[RPBE on r²SCAN geometries] Rh (Fm-3m), Ti on Rh's site at the coherent twin boundary on (111) (remark: not checked against measurements): E_seg at the site nearest the fault plane, negative for binding = -0.056 eV, ΔE_seg (most favorable site near the fault, negative = segregation favored) = -0.102 eV
[HSE06 on r²SCAN geometries] GaN (P6_3mc), As_Ga at the (11-20) prismatic stacking fault, R = 1/2[1-101], q = 0 (remark: not checked against measurements): E_seg at the site nearest the fault plane, negative for binding = -1.240 eV
[HSE06 on r²SCAN geometries] ZnSe (F-43m), substitutional Sb solute on the Se site at a coherent (111) twin boundary, rotation twin, q = -1 (remark: not checked against measurements): dopant segregation energy at the site closest to the fault plane, taken from the side of the polar fault with the lower dopant energy, negative values meaning segregation is favored = 0.009 eV, minimum segregation energy over sites near the planar fault, for the side of the polar fault on which the defect has the lower energy, negative if bound to the fault = 0.003 eV
[r²SCAN+rVV10 on rescaled rev-vdW-DF2 geometries] C_Si defect in the topmost plane of the Si-terminated (111) surface of NiSi2, carbon relaxes away from the ideal site (remark: the same calculation in rev-vdW-DF2 missed its lab check on pure metals; reference state: a whole plane shifted sideways, so it may depend on the slab's size): energy of segregation from the corresponding site 4.6 Å deep to this site (negative if favorable) = -0.58 eV
[r²SCAN] Nb (Im-3m), substitutional In solute on the Nb site at a coherent (112) twin boundary, after in-plane rigid-body translation from the ideal configuration (remark: not checked against measurements; the reference site may not be converged): E_seg at the site nearest the fault plane, negative for binding = -0.029 eV
[rev-vdW-DF2] Al_Si in CoSi(100) (Co/Si-terminated, site depth 3.0 Å) (remark: this method missed its lab check on pure metals): energy of segregation from the corresponding site 4.4 Å deep to this site (negative if favorable) = 0.02 eV
[r²SCAN] Ru (P6_3/mmc), Nb substituting for Ru at the I2 intrinsic stacking fault on (0001) (remark: not checked against measurements): E_seg at the site nearest the fault plane, negative for binding = -0.265 eV
[r²SCAN (VASP)] Al3Sc (Pm-3m), substitutional Ge solute on the Sc site at a coherent (111) twin boundary, twinned by reflection (remark: not checked against measurements; the reference site may not be converged): E_seg at the site nearest the fault plane, negative for binding = -0.169 eV, change in the fault energy per 1% of sites (of the Sc sites, estimated for a dilute random solution) = -2.8 mJ/m²
[HSE06 on r²SCAN geometries] BN (F-43m), In on B's site at the intrinsic stacking fault on (111), charge 0 (remark: not checked against measurements): E_seg at the site nearest the fault plane, negative for binding = -0.552 eV
[rev-vdW-DF2] P_Si in δ-Ni2Si(100) (Ni termination, depth 0.6 Å), shortest axis b, longest axis c (remark: this method missed its lab check on pure metals): energy of segregation from the corresponding site 3.5 Å deep to this site (negative if favorable) = -0.76 eV
[PBEsol on rescaled r²SCAN geometries (VASP)] Si (Fd-3m), interstitial potassium atom at an extrinsic-type stacking fault lying in the (111) plane, q = +1 (remark: not checked against measurements): segregation energy at the most favorable site in or next to the fault (negative if bound) = -1.476 eV
[PBEsol on rescaled r²SCAN geometries (VASP)] AlP (F-43m), P-site Se at the (111) ISF, q = +1 (remark: not checked against measurements; uncertain by about 0.005 eV from the potential step across the fault): dopant segregation energy at the site closest to the fault plane, taken from the side of the polar fault with the lower dopant energy, negative values meaning segregation is favored = 0.045 eV, minimum segregation energy over sites near the planar fault, for the side of the polar fault on which the defect has the lower energy, negative if bound to the fault = -0.003 eV